1. orthorhombic Bi₂SiO₅ in #36, +1.2% shear strain between [001] and [010]: r2SCAN meta-GGA strain energy 0.304 meV/atom, shear stress τ 0.585 GPa